First-principles data

Q: What does DFT (r2SCAN) give for the (310) IrAs₃ surface (space group Im3̄, cubic) (outermost layer As, subsurface 2 Ir, from the bulk band edges)?
A: The ionization potential is 4.38 eV.

Q: What does DFT (r2SCAN) give for the (001) NdOCl surface (space group P4/nmm, tetragonal) (outermost layer Cl, subsurface Nd, from the bulk band edges) (remark: 4f levels left out)?
A: The ionization potential is 7.53 eV.

Q: What does r2SCAN+U give for the (10-11) surface of La3MoO6 (space group R-3) (ending in half a plane of Mo over O, from the bulk band edges)?
A: The ionization potential is 3.76 eV.

Q: What does DFT (r2SCAN) give for the (100) pyrite-type MgF₂ surface (outermost layer F, subsurface Mg, from the bulk band edges)?
A: The ionization potential is 9.85 eV.

Q: What does DFT (r2SCAN) give for the (110) FeSi₆₄ surface (space group P4̄3m, cubic) (outermost layer 16 Si, subsurface 16 Si and FeSi₁₆, from the bulk band edges)?
A: The ionization potential is 5.03 eV.

Task: estimate the hybrid DFT (HSE06) result for the (102) surface of Ba2CoF6 (space group I4/mmm) (ending in half a plane of F over Ba, from the bulk band edges).
Answer: ionization potential 6.68 eV

Q: What does r2SCAN+rVV10 give for the (101) Ag₂GaAlSe₄ surface (space group I4̄, tetragonal) (outermost layer Ag, subsurface Se, Ag, Se and Ga, from the bulk band edges)?
A: The ionization potential is 5.57 eV.

Task: estimate the hybrid DFT (HSE06) result for the (010) RbCON₄H surface (space group P1̄, triclinic) (outermost layer Rb, subsurface O, from the bulk band edges).
Answer: ionization potential 4.97 eV

Q: What does hybrid DFT (HSE06) give for the (100) Mg₂Cd₃TeS₄ surface (space group I4̄m2, tetragonal) (outermost layer Mg₂Cd₃TeS₄, subsurface Mg₂Cd₃TeS₄, from the bulk band edges)?
A: The ionization potential is 5.72 eV.

Task: estimate the r2SCAN+rVV10 result for the (101̄1) Ca₂SnSe₃ surface (space group P3̄m1, trigonal) (outermost layer a half layer of Sn, subsurface Se, from the bulk band edges).
Answer: ionization potential 4.15 eV

Task: estimate the DFT (r2SCAN) result for the (110) LaMg₂NbN₄ surface (space group Pmn2₁, orthorhombic) (outermost layer La, subsurface N, from the bulk band edges).
Answer: ionization potential 3.29 eV

Q: What does DFT (r2SCAN) give for the (11-20) surface of Be3N2 (space group P63/mmc) (ending in Be3N2 over Be3N2, from the bulk band edges)?
A: The ionization potential is 5.70 eV.